DFT (PBEsol) predicts that a Mn-on-Cd substitution (MnCd) in wurtzite cadmium selenide (substituted fraction x = 1/18) has a net magnetic moment of the simulation cell (spin only) of 5 Bohr magnetons and a largest local spin magnetic moment μ_spin of 4.226 Bohr magnetons.
optB88-vdW predicts that Bi substituting for Hf in HfPt2S6 (R-3) (1 in 4) (remark: doubtful: the moment doesn't fit the electron count, so bands are partly filled on this k-mesh) has a net magnetic moment of the simulation cell (spin only) of 0.742 Bohr magnetons and a largest local spin magnetic moment μ_spin of 0.085 Bohr magnetons.
DFT-LDA gives a neutral Br vacancy (VBr) (site 1 of 2) in AgNa2SbBr6 (R3) (40-atom supercell) a net magnetic moment of the simulation cell (spin only) of 1 Bohr magnetons and a largest local spin magnetic moment μ_spin of 0.803 Bohr magnetons.
PBEsol+U predicts that a Mg-on-Zr substitution (MgZr) (8-fold site) in Zr3GeO8 (I-42m) (substituted fraction x = 1/6) has a net magnetic moment of the simulation cell (spin only) of 2 Bohr magnetons and a largest local spin magnetic moment μ_spin of 0.176 Bohr magnetons.
TASK predicts that a Zr-on-Ta substitution (ZrTa) in silver tantalate (R-3c) (substituted fraction x = 1/8) (remark: doubtful: the moment doesn't fit the electron count, so bands are partly filled on this k-mesh) has a net magnetic moment of the simulation cell (spin only) of 0.563 Bohr magnetons and a largest local spin magnetic moment μ_spin of 0.042 Bohr magnetons.
EV93 predicts that In substituting for C (site 3 of 3) in Ag2CO3 (P-6) (1 in 6) has a net magnetic moment of the simulation cell (spin only) of 1.001 Bohr magnetons and a largest local spin magnetic moment μ_spin of 0.066 Bohr magnetons.
DFT-LDA gives Bi substituting for Cd in stannite Cu2CdSiTe4 (I-42m) (1 in 4) (remark: doubtful) a net magnetic moment of the simulation cell (spin only) of 0.239 Bohr magnetons and a largest local spin magnetic moment μ_spin of 0.115 Bohr magnetons.
DFT (r2SCAN) gives a neutral Ag-on-Rh antisite in AgRhF4 (P21/c) (24-atom cell) a net magnetic moment of the simulation cell (spin only) of 1.927 Bohr magnetons and a largest local spin magnetic moment μ_spin of 0.422 Bohr magnetons.
DFT (r2SCAN) gives a neutral Y-on-Sb antisite (YSb) in Pb2YSbO6 (C2/m) (40-atom supercell) a net magnetic moment of the simulation cell (spin only) of 2 Bohr magnetons and a largest local spin magnetic moment μ_spin of 0.329 Bohr magnetons.
DFT (r2SCAN) predicts that a Ti-on-Sc substitution (TiSc) in pyrochlore Mn2Sc2O7 (substituted fraction x = 1/8) has a net magnetic moment of the simulation cell (spin only) of 25 Bohr magnetons and a largest local spin magnetic moment μ_spin of 2.860 Bohr magnetons.
DFT (PBEsol) gives a neutral Y vacancy (VY) (14-fold site) in yttrium monoxide (R-3m) (28-atom supercell) a net magnetic moment of the simulation cell (spin only) of 1 Bohr magnetons and a largest local spin magnetic moment μ_spin of 0.028 Bohr magnetons.
DFT (r2SCAN) gives Fe substituting for Ga in In3GaAs3Sb (P1) (1 in 4) a net magnetic moment of the simulation cell (spin only) of 4.961 Bohr magnetons and a largest local spin magnetic moment μ_spin of 3.582 Bohr magnetons.
DFT (r2SCAN) gives a neutral H interstitial in KAgRuF6 (P312) (27-atom cell) a net magnetic moment of the simulation cell (spin only) of 5 Bohr magnetons and a largest local spin magnetic moment μ_spin of 1.307 Bohr magnetons.
r2SCAN+rVV10 predicts that a Ca-on-Hf substitution (CaHf) in hafnium oxide (Pca2_1) (substituted fraction x = 1/8) has a net magnetic moment of the simulation cell (spin only) of 2 Bohr magnetons and a largest local spin magnetic moment μ_spin of 0.489 Bohr magnetons.
AK13 predicts that a neutral O vacancy (VO) in barium nickel oxide (Ba4NiO6) (R-3c) (44-atom supercell) has a net magnetic moment of the simulation cell (spin only) of 1.999 Bohr magnetons and a largest local spin magnetic moment μ_spin of 0.766 Bohr magnetons.
PBEsol+SOC predicts that a Cr-on-Li substitution (CrLi) in lithium oxide (Fm-3m) (substituted fraction x = 1/32) has a net magnetic moment of the simulation cell (spin only) of 5 Bohr magnetons, a largest local spin magnetic moment μ_spin of 3.881 Bohr magnetons and a largest orbital moment magnitude on any atom of 0.011 Bohr magnetons.
DFT (PBEsol) predicts that Hf substituting for Nb in KSrNb2O6F (Immm) (1 in 8) (remark: doubtful) has a net magnetic moment of the simulation cell (spin only) of 0.112 Bohr magnetons and a largest local spin magnetic moment μ_spin of 0.129 Bohr magnetons.
MS-B86bl gives an O-on-N substitution (ON) (next to 3 Al and 3 Y) in yttrium scandium aluminum nitride (Y3Sc2Al2N7) (C2/m) (substituted fraction x = 1/21) (remark: doubtful) a net magnetic moment of the simulation cell (spin only) of 0.377 Bohr magnetons and a largest local spin magnetic moment μ_spin of 0.038 Bohr magnetons.
DFT-LDA gives a Cl-on-Se substitution (ClSe) (site 2 of 2) in selenium monosulfide (P2_12_12_1) (substituted fraction x = 1/16) a net magnetic moment of the simulation cell (spin only) of 1 Bohr magnetons and a largest local spin magnetic moment μ_spin of 0.438 Bohr magnetons.
rVV10 predicts that a neutral H vacancy in PH4Br (P4/nmm) (48-atom cell) has a net magnetic moment of the simulation cell (spin only) of 1 Bohr magnetons and a largest local spin magnetic moment μ_spin of 0.137 Bohr magnetons.
DFT (r2SCAN) predicts that a Si-on-In substitution (SiIn) in iron indium nitride (Fe7InN2) (Fm-3m) (substituted fraction x = 1/4) (remark: doubtful) has a net magnetic moment of the simulation cell (spin only) of 69.44 Bohr magnetons.
DFT (PBEsol) predicts that P substituting for S (site 3 of 3) in Y3MnAlS7 (P63) (1 in 14) (remark: not the ground state; doubtful: the moment doesn't fit the electron count, so bands are partly filled on this k-mesh) has a net magnetic moment of the simulation cell (spin only) of 8.5 Bohr magnetons and a largest local spin magnetic moment μ_spin of 3.617 Bohr magnetons.
DFT (PBEsol) gives a neutral Pt-on-Cu antisite (PtCu) (site 1 of 2) in intermetallic FePtCu2 (I-4m2) (32-atom supercell) (remark: doubtful) a net magnetic moment of the simulation cell (spin only) of 26.67 Bohr magnetons.
r2SCAN+rVV10 predicts that a Sn-on-Bi substitution (SnBi) in lanthanum bismuth aluminum oxide (LaBiAl2O6) (R3) (substituted fraction x = 1/4) has a net magnetic moment of the simulation cell (spin only) of 1 Bohr magnetons and a largest local spin magnetic moment μ_spin of 0.235 Bohr magnetons.
TASK predicts that an Ag-on-Mg substitution (AgMg) in double perovskite La2MgGeO6 (substituted fraction x = 1/4) has a net magnetic moment of the simulation cell (spin only) of 0.998 Bohr magnetons and a largest local spin magnetic moment μ_spin of 0.446 Bohr magnetons.
DFT (r2SCAN) gives a Ni-on-Co substitution (NiCo) in potassium gold cobalt oxide (K2AuCoO4) (Pm) (substituted fraction x = 1/4) a net magnetic moment of the simulation cell (spin only) of 7 Bohr magnetons and a largest local spin magnetic moment μ_spin of 1.627 Bohr magnetons.
sX-LDA predicts that a Be-on-Sn substitution (BeSn) in CZTS (I-42m) (substituted fraction x = 1/4) (remark: doubtful) has a net magnetic moment of the simulation cell (spin only) of 1.998 Bohr magnetons.
r2SCAN+D4 gives a Cd-on-Si substitution (CdSi) in tribarium silicate (I4/mcm) (substituted fraction x = 1/4) a net magnetic moment of the simulation cell (spin only) of 2 Bohr magnetons and a largest local spin magnetic moment μ_spin of 0.332 Bohr magnetons.
DFT (r2SCAN) gives a Ge-on-N substitution (GeN) (site 1 of 2) in zinc nitride (Ia-3) (substituted fraction x = 1/16) a net magnetic moment of the simulation cell (spin only) of 1.072 Bohr magnetons and a largest local spin magnetic moment μ_spin of 0.260 Bohr magnetons.
BLYP predicts that a Ga-on-Zr substitution (GaZr) in t-zirconia (substituted fraction x = 1/8) has a net magnetic moment of the simulation cell (spin only) of 1 Bohr magnetons and a largest local spin magnetic moment μ_spin of 0.124 Bohr magnetons.
DFT (PBEsol) predicts that neutral O at an interstitial site (O(i)) in rubidium manganese sulfide (Rb2Mn3S4) (Ibam) (36-atom supercell) (remark: not the ground state; doubtful: it relaxed to a cell whose proportions differ from the given one's by over 8%) has a net magnetic moment of the simulation cell (spin only) of 56 Bohr magnetons and a largest local spin magnetic moment μ_spin of 4.220 Bohr magnetons.
PBEsol+SOC gives Cu substituting for Ta in M-YTaO4 (C2/c) (25% Cu) a net magnetic moment of the simulation cell (spin only) of 1.998 Bohr magnetons, a largest local spin magnetic moment μ_spin of 0.525 Bohr magnetons and a largest orbital moment magnitude on any atom of 0.028 Bohr magnetons.